CuLa2N3 (No. 71) was studied in r2SCAN+rVV10, where its maximum local magnetic moment equals 0.15 μB, its saturation magnetic polarisation J_s equals 0.04 T, its abs(P(E_F)) equals 75 % and its energy by which FM order is favored over the best competing order equals 10.1 meV per magnetic atom. Ba3CoO5 (No. 130) was studied in r2SCAN+rVV10, where its maximum local magnetic moment equals 2.92 μB, its saturation magnetic polarisation J_s equals 0.00 T and its energy by which FM order is favored over the best competing order equals -2 meV per magnetic atom. Gd5O12Sc3 (No. 148) was studied in r²SCAN (remark: the magnetic order is undecided), where its maximum local magnetic moment equals 6.84 μB, its saturation magnetic polarisation J_s equals 0.00 T and its energy by which FM order is favored over the best competing order equals -3 meV per magnetic atom. Within r2SCAN+U, La2CoHfO6 (C2/m) is found to have a maximum local magnetic moment of 2.61 μB, a saturation magnetic polarisation J_s of 0.00 T and an energy by which FM order is favored over the best competing order of -3 meV per magnetic atom. CsV4C4 (Cmmm) was studied in r²SCAN (remark: the magnetic order is undecided), where its maximum local magnetic moment equals 0.40 μB, its saturation magnetic polarisation J_s equals 0.14 T, its abs(P(E_F)) equals 21 % and its energy by which FM order is favored over the best competing order equals 6 meV per magnetic atom. Cu6O8Pt (No. 12) was studied in HSE, where its maximum local magnetic moment equals 0.71 μB and its saturation magnetic polarisation J_s equals 0.00 T. BaCu2La2O7 (No. 139) was studied in r²SCAN, where its maximum local magnetic moment equals 0.69 μB, its saturation magnetic polarisation J_s equals 0.00 T and its energy by which FM order is favored over the best competing order equals -73 meV per magnetic atom. Within r²SCAN, Mn2Rh3Sb (No. 164) is found to have a maximum local magnetic moment of 4.05 μB, a saturation magnetic polarisation J_s of 1.30 T, an abs(P(E_F)) of 92 % and an energy by which FM order is favored over the best competing order of 69 meV per magnetic atom.